At the HISS level, an O vacancy near the interface of amorphous La2O3 on amorphous SiO2 (2.4 Å into the amorphous La2O3 from interface 1, at a site bonded to 3 La) (remark: one site in one model; a lower structure may be missing; the same calculation in HSE06 missed its lab check) shows a (+2/+1) charge transition level above the VBM of amorphous La$_{2}$O$_{3}$ of 3.65 eV. According to HSE06, O-vacancy defect near the interface of an amorphous La$_{2}$O$_{3}$ film on amorphous HfO$_{2}$ (2.2 Å from interface 2 in a-HfO$_{2}$, coordinated by 4 Hf) (remark: one site in one model; the glass itself may hold the carrier; this method missed its lab check) has a (0/-2) charge transition level above the VBM of amorphous La$_{2}$O$_{3}$ of 4.08 eV, a CTL (0/-2) depth below the a-La$_{2}$O$_{3}$ CBM of 0.65 eV, a (0/-2) charge transition level above the VBM of amorphous HfO$_{2}$ of 4.82 eV and a CTL (0/-2) depth below the a-HfO$_{2}$ CBM of 0.73 eV.